First-principles data

Q: What does r²SCAN+rVV10 with HSE06 band edges give for the Zr(0001)–ML WSSe (S side down) interface (remark: this method failed a lab check: a barrier's change between two contacts, against spectra)?
A: The electron barrier is 0.695 eV and the hole barrier is 1.235 eV.

Q: What does r²SCAN+rVV10 give for I-43d Cu15Si4(110) on Fm-3m Na2S(110) (remark: this method failed a lab check: work of separation)?
A: The work of separation is 1.42 J/m².

Task: estimate the r2SCAN result for a GaN channel with a Sn$_{0.8}$Hf$_{0.2}$O$_{2}$ dielectric (remark: a learned potential made the glass).
Answer: insulator density 6.686 g/cm³ and insulator's optical permittivity 3.989

Q: What does r²SCAN+rVV10 give for a film of rhombohedral AgScO$_{2}$(01$\bar{1}$2) on orthorhombic Ca$_{3}$GeO(121)?
A: The work of separation is 1.65 J/m², the shortest distance across is 2.24 Å and the interface dipole is 0.82 eV.

Q: What does r²SCAN+rVV10 give for P63/mmc Er(0001) on R-3 ZnSnF6(01-12) (remark: this method failed a lab check: work of separation)?
A: The work of separation is 5.91 J/m².

Q: What does r²SCAN with HSE06 band edges give for the TaRu/diamond(110) metal-semiconductor junction (remark: this method failed its lab check)?
A: The electron barrier is 4.37 eV and the hole barrier is 0.92 eV.

Q: What does r²SCAN+rVV10 give for the Pt(001)–PbWO$_{4}$(001) interface (remark: this method failed a lab check: a work of adhesion's change between two substrates)?
A: The work of separation is 0.84 J/m², the work of adhesion (at most twice the metal's surface energy) is 0.84 J/m² and the contact angle is 132 degrees.

Task: estimate the r2SCAN result for the In/Si(111) metal-semiconductor junction.
Answer: interface energy 0.42 J/m²

Q: What does r²SCAN+rVV10 give for a film of L10 NbIr(100) on cubic Mg$_{2}$Ge(111)?
A: The shortest distance across is 2.52 Å and the interface dipole is 1.61 eV.

Task: estimate the r2SCAN result for Co2Si on BP(001).
Answer: interface energy 1.61 J/m²

Q: What does r2SCAN give for AlSr on amorphous HfO2 (remark: a learned potential made the glass; this method failed a lab check: effective work function on HfO₂)?
A: The effective work function is 3.300 eV.

Q: What does r²SCAN with HSE06 band edges give for FeB4 on Ge(001) (remark: this method failed its lab check)?
A: The electron barrier is 0.58 eV and the hole barrier is 0.07 eV.

Task: estimate the r²SCAN+rVV10 result for a film of hexagonal TaB$_{2}$(0001) on monoclinic V$_{2}$O$_{5}$(001).
Answer: shortest distance across 1.97 Å and interface dipole -2.27 eV

Q: What does r²SCAN+rVV10 give for R-3m LiPb(11-20) on C2/m MgMoO4(010) (remark: this method failed a lab check: work of separation)?
A: The work of separation is 0.42 J/m².

Task: estimate the r²SCAN+rVV10 result for a film of monoclinic Ta$_{2}$O$_{5}$(100) on fcc Rh(111) (remark: this method missed its lab check).
Answer: electronic permittivity of the film along the normal 5.13

Q: What does r²SCAN+rVV10 with HSE06 band edges give for the rhombohedral BaTiO$_{3}$(11$\bar{2}$0)/cubic AlAs(110) interface?
A: The valence offset (film less substrate) is -3.56 eV and the conduction offset (film less substrate) is -1.88 eV.

Q: What does r2SCAN give for ZrC on β-Ga2O3(010)?
A: The interface energy is -1.80 J/m².

Task: estimate the r²SCAN+rVV10 result for a film of cubic RuSi(100) on trigonal SnSe$_{2}$(0001).
Answer: work of separation 1.34 J/m², shortest distance across 2.34 Å and interface dipole -0.74 eV

Q: What does r²SCAN+rVV10 give for the Ag(111)–Ta$_{3}$N$_{5}$(011) interface?
A: The spacing is 1.54 Å.

Q: What does r²SCAN+rVV10 with HSE06 band edges give for P63mc BeO(10-10) on C2/c LiTa3O8(010)?
A: The valence offset (film less substrate) is 0.06 eV and the conduction offset (film less substrate) is 4.75 eV.

Q: What does dielectric-dependent PBE0 give for a 4H-SiC channel with a Hf$_{0.7}$B$_{0.3}$O$_{1.85}$ dielectric (remark: a learned potential made the glass)?
A: The calculated insulator gap is 6.811 eV.

Q: What does r²SCAN+rVV10 give for a film of monoclinic ZrTe$_{3}$(001) on hexagonal NiSb(10$\bar{1}$1)?
A: The work of separation is 1.43 J/m², the shortest distance across is 2.44 Å and the contact potential is 0.36 eV.

Q: What does r²SCAN+rVV10 give for a film of wurtz-stannite Cu$_{2}$MgSiS$_{4}$(110) on rhombohedral Sr$_{2}$NBr(10$\bar{1}$1)?
A: The work of separation is 0.61 J/m², the shortest distance across is 2.01 Å and the interface dipole is 0.85 eV.

Task: estimate the r²SCAN+rVV10 with HSE06 band edges result for CuAu(101) on SiC(10−10) (4H structure).
Answer: electron barrier 1.81 eV